First-principles data

- sphalerite-type CdTe, tantalum at the cadmium position, charge +3, atom: Cd with 4 Te at 2.80 to 3.10 Å, 4.8 Å from the defect: r2SCAN ΔSCF (remark: such values missed their lab check, which had only other elements) Cd 3d BE shift vs. pristine crystal 0.83 eV, initial-state Cd 3d binding-energy shift with respect to the pristine crystal 0.85 eV, final-state term of the Cd 3d CLS (referenced to the defect-free bulk) -0.02 eV